Simulation summary

With r2SCAN+rVV10, we obtain for a lone Cu adatom on Cu(111) strained biaxially by +3% (remark: this method missed its lab check on metal adatoms) an adsorption energy relative to the free atom (negative = bound) of -3.146 eV.